| Formula | Case | Method | Remark | Result |
|---|---|---|---|---|
| Si(110), with one F on each top Si atom | etch step (*Si)(*SiF)2SiF + Cl2(g) → (*Si)(*SiF)SiClF + *SiClF (Cl2 breaking the Si-Si chain bond), 1.25 nm² cell | HSE06-D3(BJ)//r2SCAN+rVV10 | its k-points omit Γ, so the gap may be too wide | calculated thin-slab bandgap (before the etch step, surface states included) 2.43 eV; E_HOMO − E_vac of the slab before reaction -7.38 eV; vacuum-aligned LUMO level of the starting slab -4.95 eV; calculated band gap Eg of the thin slab after reaction (surface states included, any gas-phase product removed) 2.43 eV; top of the slab's occupied states relative to vacuum at the end of the step, with any evolved gas removed -7.31 eV; slab LUMO energy vs. vacuum after reaction, with any gas-phase product removed -4.87 eV |
| SiO2(101) (α-cristobalite, 4.9 Cl/nm²) | etch step (*O)2SiCl2 + HCl(g) → (*O)SiCl3 + *OH (HCl breaking the Si-O back bond; once the site has reacted with 1 HCl), 1.63 nm² cell | HSE06-D3(BJ)//r2SCAN+rVV10 | - | calculated thin-slab bandgap (before the etch step, surface states included) 7.38 eV; E_HOMO − E_vac of the slab before reaction -8.96 eV; vacuum-aligned LUMO level of the starting slab -1.57 eV; calculated gap between the highest occupied and lowest unoccupied levels of the thin slab at the TS, including surface states 6.28 eV; calculated E_gap (thin slab, incl. surface states, products adsorbed) 7.17 eV |
| β-Si3N4(0001) surface with 6.0 NH2/nm² and 6.0 NH/nm² | reaction N-SiI3* + NH3 → N-SiI2(NH2)* + HI (co-reactant's ligand exchange; following N-H* + SiI4 → N-SiI3* + HI; the grafted Si is bonded to one NH of the surface), 1.50 nm² cell | HSE06-D3(BJ)//r2SCAN+rVV10 | - | calculated electronic gap of the thin slab model with its surface states prior to the reaction step 3.13 eV; E_HOMO − E_vac of the slab before the reaction step -5.52 eV; E_LUMO − E_vac of the slab before reaction -2.39 eV; calculated band gap of the thin slab after the reaction step (surface states included, any gas-phase product removed) 4.07 eV; highest occupied orbital energy E_HOMO of the reacted slab (vacuum level at zero, any gaseous product desorbed) -5.55 eV; energy of the slab's lowest unoccupied state relative to the vacuum level after reaction and removal of any gas-phase product -1.47 eV |
| Ge(111) with a monolayer of H (one on each outermost Ge atom) | etch step (*Ge)3GeH + Br2(g) → (*Ge)3GeBr + HBr(g) (Br2 replacing H), 1.25 nm² cell | r2SCAN+rVV10 | its k-points omit Γ, so the gap may be too wide | calculated thin-slab bandgap (before the etch step, surface states included) 1.49 eV; calculated band gap Eg of the thin slab after reaction (surface states included, any gas-phase product removed) 1.49 eV |
| amorphous Si2N2O terminated with 1.7 NH2, 3.4 OH and 3.4 NH groups per nm² | etch step (*NH)2(*O)SiF + H2O(g) → (*NH)2SiF(OH) + *OH (H2O breaking the Si-O back bond), at the Si that starts bonded to F at 1.59, O at 1.64, N at 1.69 and N at 1.71 Å, whose 1.64 Å bond breaks, 1.18 nm² cell | HSE06-D3(BJ)//r2SCAN+rVV10 | one patch of a glass that a learned potential made; one site of one small amorphous model; the surface is metastable, as it has a lower form | calculated thin-slab bandgap (before the etch step, surface states included) 5.19 eV; E_HOMO − E_vac of the slab before reaction -6.20 eV; vacuum-aligned LUMO level of the starting slab -1.01 eV; calculated gap between the highest occupied and lowest unoccupied levels of the thin slab at the TS, including surface states 5.10 eV |
| otherwise H-passivated Si(001)-(2 × 1) surface | reaction F* + H* → HF(g) (recombinative desorption) at facing atoms of two dimer rows (Si-F and Ge-H), 2.36 nm² cell | HSE06-D3(BJ)//r2SCAN+rVV10 | its k-points omit Γ, so the gap may be too wide | calculated electronic gap of the thin slab model with its surface states prior to the reaction step 2.40 eV; E_HOMO − E_vac of the slab before the reaction step -5.72 eV; E_LUMO − E_vac of the slab before reaction -3.32 eV; calculated gap between the highest occupied and lowest unoccupied levels of the thin slab at the transition state (surface states included) 1.50 eV |
| hydroxylated monoclinic HfO2(001), with 7.6 bridging OH per nm² | reaction O-H* + (O)2Zr(C5H5)(NMe2)* → (O)3Zr(C5H5)* + HNMe2 (later ligand exchange; following O-H* + ZrCp(NMe2)3 → O-Zr(C5H5)(NMe2)2* + HNMe2 and then O-H* + O-Zr(C5H5)(NMe2)2* → (O)2Zr(C5H5)(NMe2)* + HNMe2; the grafted Zr is bonded to three O of the surface), 1.06 nm² cell | HSE06-D3(BJ)//r2SCAN+rVV10 | - | calculated electronic gap of the thin slab model with its surface states prior to the reaction step 4.69 eV; E_HOMO − E_vac of the slab before the reaction step -6.26 eV; E_LUMO − E_vac of the slab before reaction -1.57 eV; calculated gap between the highest occupied and lowest unoccupied levels of the thin slab at the transition state (surface states included) 4.12 eV; calculated band gap of the thin slab after the reaction step (surface states included, any gas-phase product removed) 4.41 eV; highest occupied orbital energy E_HOMO of the reacted slab (vacuum level at zero, any gaseous product desorbed) -6.54 eV |